Calculated properties

r2SCAN molecular dynamics run on a-HfO2 with OH at 6.7 per 100 Å², recoil ejection of Hf(OH) from the surface, single trajectory, 21.96 eV kick to the whole Hf(OH) group along the outward normal (5 Hf-O surface bonds, Hf 3.64 Å below the topmost atom), 1.19 nm² cell at 0 K, fragment taken as the kicked atoms with the ligands they carried, less any lost on the way (remark: may be off, as the trajectory didn't conserve energy well; a learned potential made the glass) finished: μ of the departing fragment within its integration spheres at 11.8 fs = 0.00 μB, μ of the departing fragment within its integration spheres at 23.8 fs = 0.00 μB, μ of the departing fragment within its integration spheres at 35.8 fs = 0.00 μB, μ of the departing fragment within its integration spheres at 50.8 fs = 0.00 μB, μ of the departing fragment within its integration spheres at 65.8 fs = 0.00 μB, μ of the departing fragment within its integration spheres at 83.31 fs = 0.00 μB
LC-ωPBE-D3(BJ)/SMD//B3LYP-D4 run on Si-Ge bond breaking by NH2O⁻(aq) in SiGe modeled as a SiH2(OH)-GeH3 cluster, 3 additional explicit water molecules, 1 M etchant, associative mechanism (remark: this method missed its lab check; the change with temperature is unreliable; ωB97M-V's barriers for Ge and SiGe are far above those from measured etch rates) finished: log10 of the Eyring rate constant per bond (s⁻¹) at 80 °C and 1 M etchant = 8.1